DFT results

| compound | symmetry | system | theory | result | measured |
|---|---|---|---|---|---|
| NbAg | Pmma | on the lattice of NbRh | r2SCAN meta-GGA | average distance from each atom to its closest neighbor 2.760 Å; mean Ag-site bond distance (CN = 12) 2.812 Å | - |
| ordered Ga0.6Al0.4P | I-4m2 | keeping the Ga3Al2As5 lattice | PBE0 | computed band-gap energy 2.40 eV | - |
| intermetallic HfV | P-6m2 | - | r2SCAN meta-GGA | magnetization M 0.70 μB/atom | - |
| molybdenum tin silicide (MoSnSi) | P3212 | -2% (0001) biaxial strain | MACE-MPA-0 (machine-learned potential) | energy relative to the unstrained structure 11.14 meV/atom; mean in-plane stress σ∥ (positive = tensile) -5.928 GPa | - |
| barium titanium oxide | Amm2 | - | DFT (PBE) | computed min. direct gap 2.901 eV | BaTiO3 (tetragonal, P4mm): smallest direct gap 3.13 eV (single crystal, 298 K, from k^2 extrapolation, optical absorption edge) |
| platinum zinc antimonide (Pt3Zn3Sb2) | Pmm2 | - | r2SCAN meta-GGA | electronic density of states near the Fermi level (within about 0.2 eV) 0.353 states/eV per atom | - |
| ordered LiCl0.5I0.5 | R-3m | -1.2% (10-10) biaxial strain | PET-MAD-S 1.6 (machine-learned potential) | V/N 21.4 Å³ per atom | - |
| TeO3 | R-3c | - | MACE-MPA-0+D3(BJ) (machine-learned potential) | minimum optical phonon frequency ω_min at the Γ point (imaginary modes negative) 214.2 1/cm | - |
| Y2AlGaO6 | R3 | - | MACE-MPA-0 (machine-learned potential) | Voigt–Reuss–Hill shear modulus 67.46 GPa; Young's modulus E in the Hill approximation 178.0 GPa; stiffness matrix element C11 281.8 GPa; stiffness matrix element C12 132.4 GPa; stiffness matrix element C13 111.0 GPa; stiffness matrix element C33 220.7 GPa | - |
| Sn4SeSTe2 | P4/mmm | - | PET-OMat-S (machine-learned potential) | V/N 29.8 Å³ per atom | - |
| palladium nickel telluride (Pd3NiTe4) | R3m | - | DFT-LDA | V/N 21.1 Å³ per atom | - |
| intermetallic CeZrNi4 | F-43m | -2% (001) biaxial strain | PET-OMat-S (machine-learned potential) | energy relative to the unstrained structure 5.882 meV/atom; mean in-plane stress σ∥ (positive = tensile) -3.343 GPa | - |
| MgZn4O5 | R-3m | - | DFT (PBEsol) | formation energy per atom -1.76 eV per atom | - |
| ordered HgS0.6Se0.4 | R3m | +2% biaxial (0001) strain at constant perpendicular cell length | PW91 | energy relative to the unstrained structure 8.117 meV/atom; mean in-plane stress σ∥ (positive = tensile) 2.177 GPa | - |
| TaNbO5 | P2/m | +1% biaxial strain in the (100) plane | PBE0@PBE | computed band-gap energy 4.41 eV | - |
| dilithium disulfide | P-62m | - | HSE06@PBE | computed band-gap energy 1.08 eV | - |